When Mg4HfZrFe2Rh8 (I4/mmm) is calculated with r²SCAN, the net spin moment is 0.54 μB/atom.